Simulation summary

We ran r²SCAN on K1 O7 P2 Y1 (P21/c) and found that its K_0 is 34 GPa.